DFT results

With PBEsol, we obtain for Co$_{5}$Fe (#123) a cell volume per atom of 10.6 Å^3/atom.
Calculations on CoRh$_{3}$Ru$_{3}$ (#160) with SOGGA (remark: doubtful: it includes the strain energy of another functional's geometry) yield a heat of formation of 0.08 eV/atom.
With r2SCAN, we obtain for Mo$_{2}$W$_{5}$Ta (#139) an a of 6.356 Å and a c of 6.356 Å.
Calculations on Al substituting for Co in Ca2CoSi2O7 (P-421m) (1 in 4) with r2SCAN yield an a of 7.804 Å, a c of 5.003 Å, a mean dopant-site bond length (CN = 4) of 1.756 Å and a change in cell volume per atom of -0.281 %.